Within r2SCANh, Pb4SnTeS4 (space group R3m, no. 160) is found to have a calculated smallest valence-to-conduction band separation at the same k-point of 0.84 eV, a density of 7.25 g/cm³ and a decomposition energy (negative if stable) of 38 meV atom⁻¹.
As measured, MoS2 (R3m) has a density of 5.0098 g/cm³ (3R, single crystal). rhombohedral MoS2 was studied in HSE06+D3, where its calculated smallest valence-to-conduction band separation at the same k-point equals 2.35 eV, its density equals 5.34 g/cm³ and its decomposition energy (negative if stable) equals -259 meV atom⁻¹.
Within r2SCAN, ordered Hf0.75Ti0.25N (space group R-3m, no. 166) is found to have a photon-energy span of the optically clear window above the lowest-lying plasmon mode of 0.00 eV, a width of the spectral range with hyperbolic behavior of 0.00 eV, a C* of 12, a L* of 95, an a* value of -1 and a CIE 1976 colour parameter b* of 12.
Within r2SCAN, LaTeF (space group P6_3/mmc, no. 194) is found to have a density of 6.49 g/cm³, a decomposition energy (negative if stable) of 9 meV atom⁻¹ and a cohesive energy E_c of 5.41 eV per atom.
CsSnSe3 (space group P-1, no. 2) was studied in r2SCAN+rVV10, where its a-axis lattice thermal conductivity at 300 K (r2SCAN, phonon BTE) equals 1.15 W/(m K), its lattice thermal conductivity along the b axis at 300 K (BTE, r2SCAN) equals 0.44 W/(m K), its r2SCAN BTE lattice thermal conductivity along c at 300 K equals 0.74 W/(m K), its phonon MFP at 50% of cumulative κ_L at 300 K from the Boltzmann transport equation with r2SCAN equals 14.5 nm, its κ_L (avg., isotopically pure, 300 K, r2SCAN-BTE) equals 0.75 W/(m K) and its four-phonon scattering fraction for heat-carrying modes at 300 K from the Boltzmann transport equation with r2SCAN equals 14.5 %.
Dy4Te3S4 (space group C2/m, no. 12) was studied in the Bethe-Salpeter equation for an X-ray absorption spectrum (on r2SCAN's bands) (remark: at one of S's 2 sites), where its BSE-calculated cross-section σ at the first peak of the sulfur K-edge NEXAFS spectrum equals 0.24 Mb.
Within r2SCAN+rVV10, the (010) surface plane of Li2SnSeS2 (space group Cmc2_1, no. 36) is found to have a surface energy γ of 0.5 J/m2.
Within r2SCAN+rVV10, Y2SiTe (space group R-3m) is found to have a phonon MFP at 50% of cumulative κ_L at 300 K from the Boltzmann transport equation with r2SCAN of 45.6 nm and a four-phonon scattering fraction for heat-carrying modes at 300 K from the Boltzmann transport equation with r2SCAN of 13.0 %.
Within r2SCAN, PtIn6Ga2O8 (space group Fm-3m) is found to have an a-axis lattice thermal conductivity at 300 K (r2SCAN, phonon BTE) of 11.53 W/(m K), a lattice thermal conductivity along the b axis at 300 K (BTE, r2SCAN) of 11.53 W/(m K), a r2SCAN BTE lattice thermal conductivity along c at 300 K of 11.53 W/(m K), a phonon MFP at 50% of cumulative κ_L at 300 K from the Boltzmann transport equation with r2SCAN of 120.2 nm, a κ_L (avg., isotopically pure, 300 K, r2SCAN-BTE) of 11.56 W/(m K) and a four-phonon scattering fraction for heat-carrying modes at 300 K from the Boltzmann transport equation with r2SCAN of 6.0 %.
Zr3SnO8 (space group P2, no. 3) (temperature: 300) was studied in Boltzmann equation in r2SCAN, where its Tr(κ_L)/3 at 300 K from DFT (r2SCAN) and the Boltzmann transport equation equals 7.81 W/(m K), its lowest directional κ_L at 300 K (r2SCAN) equals 5.90 W/(m K), its ratio of κ_L in the most conductive direction to that in the least conductive at 300 K (Boltzmann transport, r²SCAN) equals 1.60, its mean phonon Γ/ω at 300 K (r2SCAN BTE) equals 1.70 % and its wave-like tunneling fraction of the lattice thermal conductivity at 300 K from the Boltzmann transport equation with r2SCAN equals 5.00 %.
Mn13Ge2 (space group P-1, no. 2) was studied in r2SCAN, where its net spin moment equals 0.0 μ_B/atom.
Within r2SCAN, the (0001) surface of Ba4Ta2O9 (space group P-6) is found to have a surface energy γ of 0.9 J/m2.